DFT results

hexagonal BaInP in P6₃/mmc; RPA@r²SCAN (remark: doubtful: it includes the strain energy of another functional's geometry); formation energy -0.57 eV per atom
orthorhombic In₇AlSb₈ in Pmm2; r²SCAN; formation energy 0.00 eV per atom